First-principles data

[r2SCAN molecular dynamics] OH-covered amorphous HfO2 (6.7 nm⁻²) whose OH was then replaced by F at 6.7 nm⁻², recoil ejection of HfF from the surface, 25.7 eV outward normal kick, whole HfF moiety with shared ligands, anchored by 4 Hf-O, 2 Hf-F and 1 F-Hf bonds, Hf 3.49 Å below the highest atom, 1.19 nm² cell, 0 K, 1 trajectory (remark: a learned potential made the glass): angle between the HfF3O velocity and the surface normal at the moment of escape = 21 °, E∥ of HfF3O as it clears the surface = 0.41 eV, internal kinetic energy of HfF3O at the moment of escape = 1.74 eV, slab kinetic energy as HfF3O clears the surface = 4.54 eV, largest slab-atom displacement at the moment the ejected HfF3O comes clear = 2.67 Å